DFT results

YLuSi2O7 (space group C2, #5) by PBEsol (remark: doubtful: it includes the strain energy of another functional's geometry) => ΔEf -3.25 eV per atom
HfTi3Si4 (space group Pm, #6), Pm-type order, 30% pairs of dissimilar atoms by PBEsol => ΔEf -0.86 eV per atom
AgInSSe (space group R3m, #160) by LDA (remark: doubtful: it includes the strain energy of another functional's geometry) => ΔEf -0.38 eV per atom
Ga3NP2 (space group P3m1) by PBE => ΔEf -0.19 eV per atom
TaPbS2 (space group P6_3/mmc, #194) by PBE => ΔEf -0.87 eV per atom
Cd2Sn2S3Se (space group Pm, #6) by LDA (remark: doubtful: it includes the strain energy of another functional's geometry) => ΔEf -0.52 eV per atom
33R-silicon carbide by r2SCAN => ΔEf -0.36 eV per atom [lab value: SiC (phase not stated): formation enthalpy = -65.3 kJ/mol (298 K)]
TaTe2 (tantalum ditelluride) (space group P6_3/mmc, #194) by vdW-DF-cx (remark: doubtful: it includes the strain energy of another functional's geometry) => ΔEf -0.32 eV per atom
HgSn2ZnS4 (space group P4/nmm) by rVV10 => ΔEf -0.27 eV per atom
InAl3O6 (space group R3, #146) by PBE+D3 (remark: doubtful: it includes the strain energy of another functional's geometry) => ΔEf -2.67 eV per atom
Ga2SbBr (space group R-3m) by PET-MAD-S 1.6 (machine-learned potential) => ΔEf -0.16 eV per atom
SrCo2P2O8 (space group P-1) by PBE+U => ΔEf -2.59 eV per atom